First-principles data

With DFT-r2SCAN, we obtain for MgAm2(BO3)2 (space group C2/m) a local magnetic moment on Am of 6.33 μB.